We ran r2SCAN on an Ir atom dissolved interstitially in amorphous Ta3N5 (q = +1, average of the lowest-energy sites of the cells) (remark: this method missed its lab check; a learned potential made the glass) and found that its shortest Ir–X distance (X = any atom) is 2.00 Å. When an Ir-atom interstitial in amorphous SiCN:H film material with hydrogen concentration of 21 at.% (q = +2, average of the lowest-energy sites of the cells) is calculated with r2SCAN (remark: this method missed its lab check; the glass is a bond-switching model; the guest binds to a flaw of the glass in some cells; an electronic state is unsure), the shortest Ir–X distance (X = any atom) is 1.80 Å. When an Ir atom dissolved interstitially in amorphous Si2N2O (q = +2, average of the lowest-energy sites of the cells) is calculated with r2SCAN (remark: this method missed its lab check; a learned potential made the glass; the guest binds to a flaw of the glass in some cells), the shortest Ir–X distance (X = any atom) is 1.98 Å. We ran r2SCAN on one additional Ir atom in an amorphous SiO2 network carrying one OH group per six Si atoms (q = 0, average of the lowest-energy sites of the cells) (remark: this method missed its lab check; the glass is a bond-switching model) and found that its shortest Ir–X distance (X = any atom) is 1.55 Å. When an Ir atom dissolved interstitially in amorphous Nb2O5 (q = +1, average of the lowest-energy sites of the cells) is calculated with r2SCAN (remark: this method missed its lab check; a learned potential made the glass), the shortest Ir–X distance (X = any atom) is 2.01 Å.